r2SCAN+U+rVV10 gives C$_3$H$_7$MnNO$_7$ (P2$_1$2$_1$2$_1$) an average electron effective mass of 7.00 m₀.

r²SCAN gives Mg$_2$Pt$_3$O$_8$ (C2/m) an E$_{hull}$ of 35 meV atom⁻¹, a cohesive energy of 4.66 eV atom⁻¹, a ρ$_{calc}$ of 8.37 g/cc and a formation enthalpy with spin-orbit coupling of -1.356 eV atom⁻¹.